{"formula": "gaseous FeO(OH)2", "case": "name: dihydroxooxoiron", "xc": "binary-encounter-Bethe (BEB) theory on G0W0 levels//ωB97X-D3(BJ)", "remark": "not checked against measurements", "total electron-impact ionization cross section at 12 eV [Å²]": 0.0738, "total electron-impact ionization cross section at 15 eV [Å²]": 0.862, "total electron-impact ionization cross section at 20 eV [Å²]": 2.57, "total electron-impact ionization cross section at 30 eV [Å²]": 5.15, "total electron-impact ionization cross section at 50 eV [Å²]": 7.78, "total electron-impact ionization cross section at 70 eV [Å²]": 8.76}
{"formula": "gaseous GaH3(OMe2)", "case": "name: (dimethyl ether)trihydridogallium", "xc": "binary-encounter-Bethe (BEB) theory on G0W0 levels//ωB97X-D3(BJ)", "remark": "not checked against measurements", "total electron-impact ionization cross section at 12 eV [Å²]": 0.519, "total electron-impact ionization cross section at 15 eV [Å²]": 1.69, "total electron-impact ionization cross section at 20 eV [Å²]": 4.25, "total electron-impact ionization cross section at 30 eV [Å²]": 8.08, "total electron-impact ionization cross section at 50 eV [Å²]": 11.3, "total electron-impact ionization cross section at 70 eV [Å²]": 12.0}
{"formula": "gaseous H2O2", "case": "name: hydrogen peroxide", "xc": "binary-encounter-Bethe (BEB) theory on G0W0 levels//ωB97X-D3(BJ)", "remark": "not checked against measurements", "total electron-impact ionization cross section at 12 eV [Å²]": 0.0190, "total electron-impact ionization cross section at 15 eV [Å²]": 0.289, "total electron-impact ionization cross section at 20 eV [Å²]": 0.964, "total electron-impact ionization cross section at 30 eV [Å²]": 2.22, "total electron-impact ionization cross section at 50 eV [Å²]": 3.53, "total electron-impact ionization cross section at 70 eV [Å²]": 4.01}
{"formula": "gaseous n-C3F7I", "case": "name: heptafluoro-1-iodopropane", "xc": "binary-encounter-Bethe (BEB) theory on G0W0 levels//ωB97X-D3(BJ)", "remark": "not checked against measurements", "total electron-impact ionization cross section at 12 eV [Å²]": 0.401, "total electron-impact ionization cross section at 15 eV [Å²]": 1.45, "total electron-impact ionization cross section at 20 eV [Å²]": 3.79, "total electron-impact ionization cross section at 30 eV [Å²]": 8.79, "total electron-impact ionization cross section at 50 eV [Å²]": 14.0, "total electron-impact ionization cross section at 70 eV [Å²]": 16.0}
{"formula": "gaseous SnCl(OH)3", "case": "name: chlorotrihydroxotin", "xc": "binary-encounter-Bethe (BEB) theory on Hartree-Fock orbitals with an ωB97M-V threshold", "remark": "not checked against measurements", "total electron-impact ionization cross section at 12 eV [Å²]": 0.00766, "total electron-impact ionization cross section at 15 eV [Å²]": 0.608}
{"formula": "gaseous La(OAc)3", "case": "name: tris(acetato)lanthanum", "xc": "binary-encounter-Bethe (BEB) theory on Hartree-Fock orbitals with an ωB97M-V threshold", "remark": "not checked against measurements", "total electron-impact ionization cross section at 12 eV [Å²]": 0.578, "total electron-impact ionization cross section at 15 eV [Å²]": 2.19, "total electron-impact ionization cross section at 20 eV [Å²]": 6.54, "total electron-impact ionization cross section at 30 eV [Å²]": 14.4, "total electron-impact ionization cross section at 50 eV [Å²]": 22.2, "total electron-impact ionization cross section at 70 eV [Å²]": 24.8}
{"formula": "gaseous MoF5(hmds)", "case": "name: (bis(trimethylsilyl)amido)pentafluoromolybdenum", "xc": "binary-encounter-Bethe (BEB) theory on G0W0 levels//ωB97X-D3(BJ)", "remark": "not checked against measurements", "total electron-impact ionization cross section at 12 eV [Å²]": 0.295, "total electron-impact ionization cross section at 15 eV [Å²]": 2.51, "total electron-impact ionization cross section at 20 eV [Å²]": 10.1, "total electron-impact ionization cross section at 30 eV [Å²]": 21.9, "total electron-impact ionization cross section at 50 eV [Å²]": 32.5, "total electron-impact ionization cross section at 70 eV [Å²]": 35.6}
{"formula": "gaseous CrCl3", "case": "name: chromium trichloride", "xc": "binary-encounter-Bethe (BEB) theory on G0W0 levels//ωB97X-D3(BJ)", "remark": "not checked against measurements", "total electron-impact ionization cross section at 12 eV [Å²]": 0.0938, "total electron-impact ionization cross section at 15 eV [Å²]": 1.68, "total electron-impact ionization cross section at 20 eV [Å²]": 4.90, "total electron-impact ionization cross section at 30 eV [Å²]": 9.05, "total electron-impact ionization cross section at 50 eV [Å²]": 12.4, "total electron-impact ionization cross section at 70 eV [Å²]": 13.2}
{"formula": "gaseous CuCl2", "case": "name: copper dichloride", "xc": "binary-encounter-Bethe (BEB) theory on G0W0 levels//ωB97X-D3(BJ)", "remark": "not checked against measurements", "total electron-impact ionization cross section at 12 eV [Å²]": 0.0602, "total electron-impact ionization cross section at 15 eV [Å²]": 1.21, "total electron-impact ionization cross section at 20 eV [Å²]": 3.36, "total electron-impact ionization cross section at 30 eV [Å²]": 6.24, "total electron-impact ionization cross section at 50 eV [Å²]": 8.75, "total electron-impact ionization cross section at 70 eV [Å²]": 9.40}
{"formula": "gaseous WO2(OH)2", "case": "name: dihydroxodioxotungsten", "xc": "binary-encounter-Bethe (BEB) theory on G0W0 levels//ωB97X-D3(BJ)", "remark": "not checked against measurements", "total electron-impact ionization cross section at 12 eV [Å²]": 0.0352, "total electron-impact ionization cross section at 15 eV [Å²]": 0.852, "total electron-impact ionization cross section at 20 eV [Å²]": 3.14, "total electron-impact ionization cross section at 30 eV [Å²]": 6.58, "total electron-impact ionization cross section at 50 eV [Å²]": 9.89, "total electron-impact ionization cross section at 70 eV [Å²]": 11.1}
{"formula": "gaseous BMeBr2", "case": "name: dibromo(methyl)borane", "xc": "binary-encounter-Bethe (BEB) theory on G0W0 levels//ωB97X-D3(BJ)", "remark": "not checked against measurements", "total electron-impact ionization cross section at 12 eV [Å²]": 0.477, "total electron-impact ionization cross section at 15 eV [Å²]": 2.31, "total electron-impact ionization cross section at 20 eV [Å²]": 5.71, "total electron-impact ionization cross section at 30 eV [Å²]": 10.0, "total electron-impact ionization cross section at 50 eV [Å²]": 13.0, "total electron-impact ionization cross section at 70 eV [Å²]": 13.3}
{"formula": "gaseous BBr3", "case": "name: boron tribromide", "xc": "binary-encounter-Bethe (BEB) theory on G0W0 levels//ωB97X-D3(BJ)", "remark": "not checked against measurements", "total electron-impact ionization cross section at 12 eV [Å²]": 0.513, "total electron-impact ionization cross section at 15 eV [Å²]": 2.73, "total electron-impact ionization cross section at 20 eV [Å²]": 6.43, "total electron-impact ionization cross section at 30 eV [Å²]": 10.9, "total electron-impact ionization cross section at 50 eV [Å²]": 13.9, "total electron-impact ionization cross section at 70 eV [Å²]": 14.1}
{"formula": "gaseous TaCl4(NSi2H6)", "case": "name: tetrachloro(disilylamido)tantalum", "xc": "binary-encounter-Bethe (BEB) theory on G0W0 levels//ωB97X-D3(BJ)", "remark": "not checked against measurements", "total electron-impact ionization cross section at 12 eV [Å²]": 0.419, "total electron-impact ionization cross section at 15 eV [Å²]": 3.95, "total electron-impact ionization cross section at 20 eV [Å²]": 11.3, "total electron-impact ionization cross section at 30 eV [Å²]": 20.7, "total electron-impact ionization cross section at 50 eV [Å²]": 27.5, "total electron-impact ionization cross section at 70 eV [Å²]": 28.5}